Sr2RuSnO6 (I4/m)
functional: LAK
largest atomic spin magnetic moment: 1.503 Bohr magnetons